- Ti2TaNbN4 [I4/mmm], (1 0 0) surface, 6.5 Å thin film: DFT-HSE06 density of states within about 0.2 eV of the Fermi level 0.334 states/eV per atom
- ZrTi3V2C6 [C2/m], (1 0 0) surface, 13.7 Å thin film: DFT-PBEsol density of states within about 0.2 eV of the Fermi level 0.434 states/eV per atom
- TaNiSi [Pnma], (1 0 0) surface, 12.3 Å thin film: DFT-HSE06 density of states within about 0.2 eV of the Fermi level 0.567 states/eV per atom
- Ti5Zn2Al [I4/mmm], (1 0 0) surface, 5.9 Å thin film: DFT-r2SCAN density of states within about 0.2 eV of the Fermi level 1.318 states/eV per atom